First-principles data

* As2K2Ni (Cmcm, orthorhombic): DFT-HSE06 calculated band gap 1.4 eV